a free-standing (010) film of 6 cation layers cut from non-polar orthorhombic (Pbcn) HfO2, indexed on a 4.9 × 5.7 × 5.2 Å cell, with 1 H2O taken up on each face per 25 Å² cell by r²SCAN+rVV10 (remark: not checked against measurements; it may have no barrier to the lower form; only metastable) → mean bond length of O bound to 2 cations (at the surface) 2.03 Å, mean Bader charge of O bound to 2 cations (at the surface) -1.31 e, mean bond length of O bound to 3 cations (at the surface) 2.08 Å, mean Bader charge of O bound to 3 cations (at the surface) -1.32 e, mean bond length of H2O bound to 1 cation (at the surface) 2.25 Å, mean Bader charge of H2O bound to 1 cation (at the surface) 0.01 e